Simulation summary

V_O + N near the interface of a-SiO₂ on a-InGaZnO₄, in the amorphous SiO₂, 0.3 Å away from interface 1 | HISS (remark: one site in one model; a metastable level in HSE06; the passivant doesn't stay bonded at the defect; the defect moves or rebonds away from this site; a nearby site is lower; a lower state of another sort isn't counted; includes a wider rearrangement of the stack; an unsure charge correction; its depth differs with its charge; the same calculation in HSE06 missed its lab check) | defect level (+5/+4) above EV of a-InGaZnO₄ 2.64 eV
Cu on Ga's site with added H near the interface of amorphous Al2O3 on amorphous InGaZnO4, 1.9 Å into the amorphous InGaZnO4 from interface 1 | TASK (remark: one site in one model; one charge is only metastable; the glass itself may hold the carrier; includes a wider rearrangement of the stack; involves a charge at which the stack's own anions bond to each other; not checked against measurements) | defect level (+3/0) above EV of a-InGaZnO₄ -0.18 eV